Q: What does r2SCAN meta-GGA give for a (001) slab of W2Mo (space group Cmcm) (4.5 Å film)?
A: The surface energy σ is 3.2 J/m².

Task: estimate the HSE06 hybrid DFT result for a thin film exposing the (010) face of thallium(I) fluoride (about 9 Å thick).
Answer: valence band maximum below the vacuum level 6.0 eV

Q: What does mBEEF give for NaAlPo2 (space group I4/mcm)?
A: The theoretical energy band gap is 1.1 eV.

Q: What does r2SCAN meta-GGA give for Zn(Cd)^{0} (site 1 of 2) in MgCd2Zn3Se6 (space group Cm) (36-atom cell, from the pure elements)?
A: The defect formation energy is -0.2 eV.

Task: estimate the rev-vdW-DF2 result for a sheet of ScSCl (space group Pmmn) (2 layers).
Answer: reciprocal of the direction-averaged inverse hole effective mass 0.445 m_0

Task: estimate the DFT (PBEsol) result for a (001) slab of orthorhombic nickel germanide (space group Pnma) (11.5 Å film).
Answer: surface energy σ 1.7 J/m²

Q: What does HSE06 hybrid DFT give for Ta(W)^{0} in TaW2MoSi8 (space group C2/m) (36-atom cell, from the pure elements) (remark: doubtful: it includes the strain energy of another functional's geometry)?
A: The defect formation energy is -0.2 eV.

Q: What does r2SCAN meta-GGA give for LaRhGe (space group P63/mmc)?
A: The cell length a is 4.263 angstrom, the unit-cell edge length c is 8.544 angstrom, the ρ is 7.765 g/cm^3, the average nearest-neighbor distance is 2.727 angstrom and the minimum interatomic distance is 2.461 angstrom.